Calculated properties

When a nanosheet of Ga<sub>2</sub>SeS (two monolayers stacked with a 180° twist, sulfur over hollow sites) is calculated with HSEsol (remark: doubtful), the electron affinity is 3.6 eV.

We ran r²SCAN+rVV10 on Ir<sub>2</sub>Cu<sub>3</sub>Ni<sub>3</sub> [P2/m] (superlattice, 1/1 stacking) and found that its density of states within about 0.4 eV of the Fermi level is 1.149 states/eV per atom.